DFT results

With r²SCAN, we obtain for the fcc Cu Σ19(331)[11̄0] STGB containing a solute Mg atom (Cu substitutional site, 1.8 Å off the boundary plane, 1 solute/1.11 nm²) (remark: this method missed its lab check) an energy of the segregated solute minus that of the solute on a substitutional site in bulk Cu of -0.07 eV.